| crystal | symmetry | system | functional | DOS within ~0.4 eV of E<sub>F</sub> [states/eV per atom] |
|---|---|---|---|---|
| ordered Ba<sub>0.5</sub>Sr<sub>0.5</sub>LaPt<sub>4</sub> | No. 71 | keeping the BaSrLa<sub>2</sub>Au<sub>8</sub> lattice | WC | 0.587 |